compound & symmetry & method & volume [Å³/atom] \\
\hline
Sn2GePb5 & Pm & HSE03 & 37.9 \\
Mg5ZnS2Te4 & P3m1 & AM05 & 29.5 \\
Ta3W5 & Im-3m & GGA-PBEsol & 16.3 \\
BaAuSn2Ge & I4mm & HISS & 26.1 \\